According to r2SCAN, an O atom (bonded to 1 In and 2 Ga; 2.63 Å from the defect) at an O vacancy holding two H (charge 0; as two H on metals; the missing O was bonded to 2 In and 1 Ga; nearest metals Ga at 1.9 Å, In at 2.0 Å, In at 2.5 Å, Zn at 3.1 Å and Ga at 3.4 Å) in amorphous InGaZnO4 (cooled at 3 K/ps) (remark: not checked against measurements; a learned potential made the glass; with the core hole its sign may differ) has an O 1s binding energy shift in the initial-state approximation, relative to the O mean in the pristine film of -0.33 eV and an initial-state contribution to the O 1s binding energy shift, referenced to the same atom with no defect present of 0.11 eV.